Computed values

V_O defect in the interface region of a-La2O3 on a-SiO2, d = 0.3 Å from interface 1 into a-SiO2, first shell 2 La / 1 Si
functional: r²SCAN
remark: one site in one model; not converged with the cell's size; the same calculation in HSE06 missed its lab check
(+2/0) charge transition level above the a-La2O3 VBM: 1.79 eV